Calculated properties

* Zn4Mg4S5Se3 [P3m1], neutral Zn vacancy (site 1 of 4), vs. pure elements, 48 atoms/cell: HSE06 (remark: doubtful: it includes the strain energy of another functional's geometry) E_f 5.23 eV
* SnSiGe2 [P1], neutral Si-on-Ge antisite (site 6 of 8), 32-atom cell, from the pure elements: PET-OMat-S (machine-learned potential) E_f 0.11 eV
* TaGaBaO5 [C2/c], Ga-site Pb, substitution level 1/4: r²SCAN0 calculated E_LUMO − E_HOMO 2.037 eV, net spin magnetic moment per cell 1 μ_B, maximum spin magnetic moment on a single atom 0.185 μ_B
* MoWV2Si8 [P2/m], vanadium-site Hf (site 2 of 2), substitution level 1/4: PBEsol ΔE_sub 0.71 eV
* AlGaZnSe3Te [P1]: rMS-RPBEl calculated widest band gap in the vicinity of the Fermi level 2.036 eV, calculated E_LUMO − E_HOMO 2.036 eV
* In3Pt12Fe [P4/mmm]: PBEsol DOS within ~0.4 eV of EF 0.703 states/eV per atom, near-EF spin polarization -0.24 %, maximum spin magnetic moment on a single atom 3.345 μ_B
* ordered TaW0.2Mo0.8 (110) [P4/mmm], 6.8 Å thick film: HSE06 (remark: doubtful: it includes the strain energy of another functional's geometry) specific surface energy 3.15 J/m²
* Rb2CuF5 [P4/mmm]: HSE06 calculated widest band gap in the vicinity of the Fermi level 4.170 eV, calculated E_LUMO − E_HOMO 3.515 eV, maximum spin magnetic moment on a single atom 1.185 μ_B